Calculated properties

Formula	Case	Method	Remark	Result
porous organosilicate glass (SiCOH) with two methyl groups to three Si (modelled as Si27C18O45H54)	reaction Si-O + H2O → Si-OH + H-O of one molecule with one Si-O bond, at one 1.61 Å bond picked for a low transition state, with the attacked Si bonded to 4 O, and the leaving O to 2 Si at an angle of 148° to the bond, at the transition state	r2SCAN+rVV10	the glass is a bond-switching model	imaginary vibrational frequency with the remaining glass atoms frozen 907 cm-1; distance of the departing oxygen atom from the attacked silicon atom 1.91 Å; distance of the molecule's oxygen atom from the attacked silicon atom 1.80 Å; O(molecule)–H(transferred) distance 1.18 Å; distance of the transferred hydrogen atom from the leaving oxygen atom 1.25 Å
Si$_{36}$N$_{22}$C$_{28}$H$_{54}$ model of a-SiCN:H at 39 at% H	reaction Si-C + H2 → Si-H + H-C of one molecule with one Si-C bond, at one 1.92 Å bond picked for a low transition state, with the attacked Si bonded to 2 N and 2 C, and the leaving C to 1 H and 3 Si at angles of 93°, 102° and 146° to the bond, at the transition state	r2SCAN+rVV10	the glass is a bond-switching model; other bonds change too	imaginary vibrational frequency with the remaining glass atoms frozen 1401 cm-1; distance of the departing carbon atom from the attacked silicon atom 2.21 Å; separation between the Si under attack and the incoming molecule's attacking H 1.78 Å; H–H separation between the attacking and transferring atoms of the molecule 1.02 Å; distance of the transferred hydrogen atom from the leaving carbon atom 1.46 Å